Simulation summary

| formula | system | theory | remark | result |
|---|---|---|---|---|
| AlEt3 adsorbed on Ru(0001), with a quarter layer of O in hcp hollows (2×2) | 0.99 intact molecules per nm² | r2SCAN+rVV10 | not checked against measurements; counts from the monomer, though the vapour can be largely dimers | adsorbate binding energy Eb (more negative = stronger binding) -2.59 eV |
| di-sec-butylamine adsorbed on α-cristobalite SiO2(101) with 4.9 single silanols per nm² | 0.61 intact molecules per nm² | ωB97M-V//r2SCAN+rVV10 | the same calculation in r2SCAN+rVV10 missed its lab check | adsorbate binding energy Eb (more negative = stronger binding) -1.06 eV |
| Hf(OiPr)4 adsorbed on hydroxylated α-Al2O3(0001), with 15.3 bridging OH per nm² | 0.73 intact molecules per nm² | ωB97M-V//r2SCAN+rVV10 | not checked against measurements; counts from the monomer, though the vapour can be largely dimers | adsorbate binding energy Eb (more negative = stronger binding) -2.34 eV |
| GaEt3 adsorbed on hydroxylated monoclinic HfO2(-111), with 2.3 terminal OH and 2.3 bridging OH per nm² | 0.76 intact molecules per nm² | HSE06-D3//r2SCAN+rVV10 | not checked against measurements | adsorbate binding energy Eb (more negative = stronger binding) -1.71 eV |
| 1,3-dimethylimidazol-2-ylidene adsorbed on β-Si3N4(0001) with 6.0 F and 6.0 NH per nm² | 0.67 intact molecules per nm² | HSE06-D3//r2SCAN+rVV10 | not checked against measurements | adsorbate binding energy Eb (more negative = stronger binding) -0.63 eV |
| MoCl₅* on Mo(110) | - | RPBE//rev-vdW-DF2 | the same calculation in rev-vdW-DF2 missed its lab check; some starts fell apart, so it may be short-lived | adsorption energy ΔE_ads (exothermic negative) -4.09 eV; formation energy relative to Mo(s), HCl(g) and H₂(g) -4.58 eV |
| Hf(OMe)4 adsorbed on TiN(111), with a full layer of NH in the places of the next N | 1.08 intact molecules per nm² | r2SCAN+rVV10 | not checked against measurements; an idealized termination; counts from the monomer, though the vapour can be largely dimers | adsorbate binding energy Eb (more negative = stronger binding) -1.13 eV |
| MeNH2 adsorbed on Si(100)-(2×1), with one Cl on each dimer atom | 0.85 intact molecules per nm² | ωB97M-V//r2SCAN+rVV10 | not checked against measurements | adsorbate binding energy Eb (more negative = stronger binding) -0.47 eV |
| HCHO* on W(110) | - | rev-vdW-DF2 | this method missed its lab check | adsorption energy ΔE_ads (exothermic negative) -2.47 eV; formation energy w.r.t. CH₄(g) + H₂O(g) + H₂(g) -0.14 eV |